* orthorhombic antipolar ZrO2 (space group No. 61, Pbca) containing strontium on 3.12% of its cation sites and charge-balancing oxygen vacancies on 1.56% of its O sites, clamped to the polar phase's (001) plane at 0% biaxial strain, in its own lowest orientation, one quasi-random Zr31SrO63 cell: GGA-PBEsol (remark: not checked against measurements) shortest edge of the pseudocubic cell 5.056 Å, middle edge of the pseudocubic cell 5.086 Å, longest edge of the pseudocubic cell 5.267 Å
* P42/nmc-phase ZrO2 with 12.5% Gd and 6.25% Ce cation substitution, compensated by vacancies on 3.12% of the O sites, stress-free, one quasi-random Zr26Gd4Ce2O62 cell: GGA-PBEsol (remark: not checked against measurements) shortest edge of the pseudocubic cell 5.137 Å, middle edge of the pseudocubic cell 5.154 Å, longest edge of the pseudocubic cell 5.174 Å
* polar Pca2₁ phase of Hf0.5Zr0.5O2 with 3.12 cat.% Ca and compensating vacancies on 1.56% of O sites, clamped to the polar phase's (111) plane at +3% biaxial strain, in its own lowest orientation, one quasi-random Zr16Hf15CaO63 cell: LDA (remark: not checked against measurements) shortest edge of the pseudocubic cell 5.068 Å, middle edge of the pseudocubic cell 5.077 Å, longest edge of the pseudocubic cell 5.253 Å
* antipolar orthorhombic (Pbca) HfO2 with Al on 6.25% of the cation sites, Si on 3.12% of the cation sites and compensating vacancies on 1.56% of the O sites, stress-free, one quasi-random Hf29Al2SiO63 cell: r²SCAN (remark: not checked against measurements) shortest edge of the pseudocubic cell 5.003 Å, middle edge of the pseudocubic cell 5.046 Å, longest edge of the pseudocubic cell 5.173 Å